Simulation summary

When the initial uptake of tetrakis(tert-butoxo)hafnium with no inhibitor on Ru(0001)-(2×2)-O (0.25 ML, hcp hollows) vs. amorphous HfO2 with 6.7 OH nm⁻² (P_prec = 10 Pa) is calculated with transition-state theory on rev-vdW-DF2//r²SCAN+rVV10 (no better than guessing on published processes) (remark: this method missed its lab check on sticking probabilities; first steps on ideal surfaces, not a film's selectivity; one patch of a glass that a learned potential made; this approach missed its lab check on selectivity; uptake on O-covered Ru may be too high), the log10 of the uptake rate on O-covered Ru over that on HfO2 (150 °C) is 0.0 and the log10 of the uptake rate on O-covered Ru over that on HfO2 (250 °C) is -0.4.